SrScMg₄ (F4̄3m, no. 216)
functional: r2SCAN
states at the Fermi level per eV per atom of its element (Sr 4d): 0.80
states at the Fermi level per eV per atom of its element (Sc 3d): 1.79

Cs₂AgAlAs₂ (Ibam, no. 72)
functional: r2SCAN+rVV10
mean Bader charge (Cs): 0.68 e
mean Bader charge (Ag): 0.06 e
mean Bader charge (Al): 1.98 e
mean Bader charge (As): -1.70 e

chalcopyrite ZnSnP₂ (I4̄2d, no. 122)
functional: r2SCAN shifted to the HSE06 gap
calculated onset above band gap: 0.04 eV
onset of direct absorption at 10 per μm: 2.57 eV
direct absorption at 589 nm: 3.9 per μm
efficiency of an ideal solar cell 0.5 μm thick by direct absorption: 27.1 %

AgTi3Te6 (R-3)
functional: r2SCAN+rVV10
electrons per atom (filled shells, Ag 4d): 9.8
band centre from the Fermi level (filled shells, Ag 4d): -4.85 eV
electrons per atom (filled shells, Ti 3d): 2.8
band centre from the Fermi level (filled shells, Ti 3d): -2.37 eV
electrons per atom (filled shells, Te 5s): 1.8
band centre from the Fermi level (filled shells, Te 5s): -11.50 eV

RbCrMoF₆ (C2/c, no. 15)
functional: r2SCAN+U
nearest neighbours (Cr–F): 2.01 Å
nearest neighbours (Mo–F): 2.03 Å
nearest neighbours (Rb–F): 2.77 Å

NaCaNpCl₆ (P3̄1c, no. 163)
functional: r2SCAN+rVV10 shifted to the HSE06 gap
onset of direct absorption at 1 per μm: 4.89 eV
calculated onset above band gap: 0.95 eV
onset of direct absorption at 10 per μm: 5.10 eV
direct absorption at 589 nm: 0.00 per μm
efficiency of an ideal solar cell 0.5 μm thick by direct absorption: 0.0 %

PdAu₄In₂ (Cmmm, no. 65)
functional: r2SCAN
unscreened plasma energy of free electrons: 5.97 eV
least unscreened plasma energy over polarisations: 5.48 eV
plasmonic quality −ε1/ε2 at 633 nm: 0.69
sunlight absorbed by an opaque piece: 29 %
daylight through a 10 nm film: 28 %
width of hyperbolic range: 0.00 eV

BiMnO₃ (P2₁/c, no. 14)
functional: r2SCAN+U shifted to the HSE06 gap
calculated onset above band gap: 0.02 eV
onset of direct absorption at 10 per μm: 1.77 eV
direct absorption at 589 nm: 13 per μm
efficiency of an ideal solar cell 0.5 μm thick by direct absorption: 29.0 %